First-principles data

Sc$_4$Ti$_3$O$_{12}$ (space group R$\bar{3}$) / PBEsol (remark: doubtful: it includes the strain energy of another functional's geometry) / heat of formation: -3.35 eV atom⁻¹
CdMg$_3$SeTe$_3$ (space group P4/mmm) / PET-OMat-S (machine-learned potential) / heat of formation: -0.73 eV atom⁻¹